DFT results

With r2SCAN, we obtain for NaCl-type thorium monoantimonide a formation energy of -1.1 eV per atom.

Calculations on Ta$_{2}$NbRh$_{3}$ in Pmma, No. 51 with r2SCAN yield a bulk modulus of 247 GPa.

Calculations on GeTe$_{2}$ (germanium ditelluride) in Fdd2, No. 43 with r2SCAN+rVV10 yield a net magnetic moment of 0.0 μB per atom.

With RPBE, we obtain for a rock salt titanium monocarbide(100) slab an adsorption energy of H by RPBE of -0.39 eV.

With r2SCAN, against HSE06's band edges, we obtain for $\mathrm{In_{Ca}}$ in CaZnOS (calcium zinc oxysulfide) in P6$_{3}$mc, No. 186 a defect's donor level, below the conduction-band bottom of 1.28 eV, a defect's acceptor level, above the valence-band top of 2.93 eV, a defect's deepest level, from the nearer band edge of 1.28 eV, a peak of the defect's emission of 2.03 eV and a defect's classical barrier to capture of 1.39 eV.

With r2SCAN, we obtain for Lu$_{12}$Y$_{11}$MoO$_{26}$(O$_{2}$)$_{11}$ in Cm, No. 8 (remark: the magnetic order is undecided) a net magnetic moment of 0.0 μB per atom.

With r2SCAN, we obtain for a LaNb$_{2}$Ge$_{2}$(116) slab in I4/mmm, No. 139 a surface energy of 1.6 J/m².

Calculations on LaCoRuGe$_{2}$ in I$\bar{4}$m2, No. 119 with r2SCAN yield a formation energy of -0.6 eV per atom.

Calculations on a (100) slab of CaSO$_{4}$ (calcium sulphate) in I4$_{1}$/amd, No. 141 with r2SCAN yield an ionization potential of 7.7 eV.

With RPBE, we obtain for the (10-10) surface of MnN in P63/mmc an adsorption energy of H by RPBE of -0.25 eV.

Calculations on Si2Te in P-1 with r2SCAN+U+rVV10 yield a volume of 26 Å³ per atom.

With r2SCAN+rVV10, we obtain for Ge$_{3}$As$_{2}$P in C2/m, No. 12 a shear modulus of 26 GPa and a Young's modulus of 62 GPa.